[r2SCAN+DMFT at 600 K with no U on the anions] tetragonal SrVO3 (space group P4/mbm, No. 127), double counting: following, kelvin: 600, wavelength: 633 (remark: as a metal, which may be false): calculated paramagnetic-state gap in the dynamical mean-field theory calculation of optical properties = 0.0 eV, reflectance at a wavelength of 633 nm from dynamical mean-field theory = 6 %